First-principles data

DFT-r2SCAN predicts that PtFr2Sb2 (Cmcm) has a heat of formation of -0.57 eV atom⁻¹.

DFT-r2SCAN gives K2ReCl2F4 (P42/mnm) a density ρ of 3.42 g/cm^3, a formation energy with respect to competing phases of -4 meV per atom and a cohesive energy of 4.09 eV atom⁻¹.

PBEsol+DMFT at 600 K with no U on the anions and a fixed double counting, paramagnetic gives Cr3Ti3GeSiSb (P-6) (double counting: fixed, bands: pbesol, kelvin: 600) a PM-state E_gap (DMFT) of 0.0 eV, a ratio of the DMFT effective mass to the band mass of 2.73, a Sommerfeld coefficient γ per formula unit from DMFT of 100.2 mJ/(mol K²), a largest long-lived local moment along one axis in paramagnetic DMFT of 1.68 μB and a maximum instantaneous local moment along a single axis (DMFT) of 2.62 μB.

r2SCAN+U predicts that CoI4O12 (P2_1) (remark: the magnetic order is undecided) has a net spin moment of 0.06 Bohr magnetons per atom.

r2SCAN+U gives Fe2NiMgO6 (P-3m1) a density ρ of 4.73 g/cm^3.

DFT-r2SCAN predicts that AgLa3O5 (Pnma) has a density ρ of 6.63 g/cm^3, a formation energy with respect to competing phases of 85 meV per atom and a cohesive energy of 6.23 eV atom⁻¹.

HSE06, with r2SCAN's spin-orbit correction predicts that MgHgTe2 (I-42d) (light: sun, lifetime: 1, gap: HSE06, bands: semilocal) has a calculated band-gap energy (Eg) in the PV cell of 1.39 eV.

r2SCAN+DMFT at 600 K with a fixed double counting, paramagnetic gives Co3Se4 (Cmmm) (double counting: fixed, bands: r2scan, kelvin: 600) a PM-state E_gap (DMFT) of 0.0 eV, a largest long-lived local moment along one axis in paramagnetic DMFT of 0.66 μB and a maximum instantaneous local moment along a single axis (DMFT) of 1.47 μB.

the RPA on the bulk modulus (on r2SCAN's orbitals) gives Zn4CuY (P-6m2) a B0 (RPA) of 93 GPa.

DFT-r2SCAN predicts that Pd2Nb4Ca (I4/mmm) has a calculated E_gap of 0.00 eV.

DFT-r2SCAN gives Ga2Mg6O9 (C2/m) (NSP calculation) a density ρ of 4.33 g/cm^3 and a cohesive energy of 5.15 eV atom⁻¹.

DFT-r2SCAN gives AlGaIn2As4 (I-4) a shear modulus of 37 GPa and a Young's modulus of 93 GPa.

DFT-r2SCAN gives PbMgCa(001) (P4/nmm) a work function Φ of 2.24 eV.

HSEsol predicts that MoInO3 (R3c) has a heat of formation of -1.61 eV atom⁻¹.

r2SCAN+rVV10 gives TcTiBa4Li2O6F6 (I4/mmm) a maximum local magnetic moment of 1.51 μB, a magnetic polarization J of 0.00 T and a ferromagnetic stabilization energy relative to the lowest competing magnetic order of -57 meV per magnetic atom.

r2SCAN+rVV10 predicts that RuTi2O7 (P2_1/c) has a V/N of 10.4 A^3/atom.

DFT-r2SCAN predicts that the (312) surface of NiBe (P213) (no spin) has a surface energy σ of 2.49 J m-2.

DFT-r2SCAN gives VTlH (I4/mmm) a calculated E_gap of 0.00 eV.

DFT-r2SCAN predicts that Fe8Nb3Zr(001) (I-42d) has a work function Φ of 3.98 eV.

r2SCAN+U gives Mo2GaMnNiLi3O8 (C222) a density ρ of 5.56 g/cm^3 and a formation energy with respect to competing phases of 57 meV per atom.

DFT-HSE06 predicts that LiPN2 (Pca2_1) has a calculated direct band gap of 5.99 eV.

r2SCAN+U gives GaCoGeO5 (Cc) a heat of formation of -1.73 eV atom⁻¹.

r2SCAN with independent particles and HSE06's gap, at long wavelengths gives Al5In4Be4LiSi6N20 (Pc) (gap: HSE06, wavelength: 589, thickness: 500) an independent-particle refractive index in the long-wavelength limit of 2.10 and a zero-frequency birefringence at the independent-particle level of 0.039.

DFT-HSE06 predicts that InNiO3 (R3) has a calculated direct band gap of 2.24 eV and a density ρ of 6.96 g/cm^3.

DFT-r2SCAN gives Sr2CaH6 (P21/c) a calculated direct band gap of 3.59 eV.

DFT-r2SCAN predicts that TiAlN (P3m1) has a V/N of 12.2 A^3/atom.

r2SCAN+U gives Ga3Fe5O12 (Cm) a shear modulus of 67 GPa and a Young's modulus of 179 GPa.

r2SCAN+U predicts that Mg3Cu2O5 (C2) has a density ρ of 4.91 g/cm^3 and a formation energy with respect to competing phases of 37 meV per atom.

DFT-r2SCAN predicts that LiPtSn2 (R-3m) (no spin) has a calculated E_gap of 0.00 eV.

DFT-r2SCAN predicts that MgRuO4 (I41md) has a V/N of 10.7 A^3/atom.

DFT-r2SCAN predicts that Cr4ZnN5 (I4/m) has a V/N of 9.0 A^3/atom.

DFT-r2SCAN predicts that VMn (Pm-3m) has a heat of formation of -0.22 eV atom⁻¹.